DFT results

* 4H-SiC, Pt_{i}, 4H polytype, q = +1, S = 1/2, ~C1: PBEsol on HSE06 geometries sum of C atomic spin populations 0.69 electrons, sum of Pt atomic spin populations 0.14 electrons, sum of Si atomic spin populations 0.17 electrons
* HfZrO4 [Pc], nearest-neighbor Sr_{Hf}–C_{O} pair, ferroelectric orthorhombic phase with alternating (001) planes of Hf and Zr, q = -1, S = 1/2, at the O site neighboring 2 Hf and 1 Zr at 2.11 Å on average, near-C1 symmetry: DD-PBE0 on HSE06 geometries sum of C atomic spin populations 0.70 electrons, sum of Hf atomic spin populations 0.04 electrons, sum of O atomic spin populations 0.24 electrons, sum of Sr atomic spin populations 0.01 electrons, sum of Zr atomic spin populations 0.02 electrons
* hexagonal La2O3 [P-3m1], C on O's site, charge 0, spin 1, on the O site with 6 La at a mean 2.73 Å, about C2h symmetry: r2SCAN on HSE06 geometries sum of C atomic spin populations 1.60 electrons, sum of La atomic spin populations 0.22 electrons, sum of O atomic spin populations 0.18 electrons
* β-Ga2O3 [C2/m], nearest-neighbor Ge_{Ga}–C_{O} pair, q = 0, S = 1/2, Ga site (4 O neighbors, d_avg = 1.84 Å) and O site (3 Ga neighbors, d_avg = 1.87 Å), point group ~C1: HSE06 sum of C atomic spin populations 0.81 electrons, sum of Ga atomic spin populations 0.01 electrons, sum of Ge atomic spin populations 0.02 electrons, sum of O atomic spin populations 0.16 electrons
* cubic diamond (C), nearest-neighbor N_{C}–Mg_{C} pair, +1 charge state, spin-1, near-C_3v symmetry: HSE06 sum of C atomic spin populations 1.87 electrons, sum of Mg atomic spin populations 0.13 electrons, sum of N atomic spin populations 0.00 electrons
* sinoite (Si2N2O), nearest-neighbor C_{N}–C_{N} pair, q = -1, S = 1/2, approximately C1 symmetry: HSE06 sum of C atomic spin populations 0.84 electrons, sum of N atomic spin populations 0.05 electrons, sum of O atomic spin populations 0.04 electrons, sum of Si atomic spin populations 0.06 electrons
* m-HfO2, nearest-neighbor Ca_{Hf}–C_{O} pair, charge state 0, S = 1, O site with 3 Hf neighbors at 2.08 Å on average, approximate C1 symmetry: r2SCAN on HSE06 geometries sum of C atomic spin populations 1.24 electrons, sum of Ca atomic spin populations 0.04 electrons, sum of Hf atomic spin populations 0.21 electrons, sum of O atomic spin populations 0.51 electrons